Calculated properties

At the r2SCAN+D3(BJ) level, C17H15NO4 (space group P1) shows a formation energy of -0.16 eV per atom.
According to MS1, gadolinium pyrosilicate (space group C2/m) has a formation energy of -3.29 eV per atom.
According to OFR2, Cr3Ta2W6 (space group C2/m) (remark: doubtful: it includes the strain energy of another functional's geometry) has a formation energy of 0.08 eV per atom.
According to MACE-MPA-0 (machine-learned potential), La2NiPdZn (space group Imm2) has a formation energy of -0.55 eV per atom.
According to MACE-MPA-0 (machine-learned potential), AsKMn (space group P4/nmm) (remark: not the ground state; doubtful: it includes the strain energy of another functional's geometry) has a formation energy of -0.31 eV per atom.
At the DFT (LDA) level, Ag2CdSe3SnTe (space group Cm) shows a formation energy of -0.17 eV per atom.
At the N12 level, In2Rh (space group Fddd) (remark: doubtful: it includes the strain energy of another functional's geometry) shows a formation energy of -0.39 eV per atom.
According to DFT (PBEsol), SeSn2Te (space group P4/mmm) has a formation energy of -0.33 eV per atom.
According to OFR2, Cu5Ni (space group R32) has a formation energy of 0.02 eV per atom.
According to vdW-DF-cx, Co3GaRu2 (space group Cmmm) (remark: doubtful: it includes the strain energy of another functional's geometry) has a formation energy of 0.08 eV per atom.
At the DFT (PBEsol) level, In5GaS8 (space group I-4) shows a formation energy of -0.51 eV per atom.
At the DFT (PBEsol) level, Ba4ISbTe2 (space group P2) (remark: doubtful: it relaxed to a cell whose proportions differ from the given one's by over 8%) shows a formation energy of -1.63 eV per atom.
At the DFT (r2SCAN) level, Co4Cu3 (space group I4/mmm) (remark: doubtful: it includes the strain energy of another functional's geometry) shows a formation energy of 0.10 eV per atom.
According to DFT (r2SCAN), AuIn4Pd5 (space group Immm) has a formation energy of -0.42 eV per atom.
At the r2SCAN+rVV10 level, Pb5S5SnTe (space group P3m1) shows a formation energy of -0.57 eV per atom.
At the revTPSS level, Ag3F7Zn2 (space group I4/mmm) (remark: doubtful: it includes the strain energy of another functional's geometry) shows a formation energy of -1.50 eV per atom.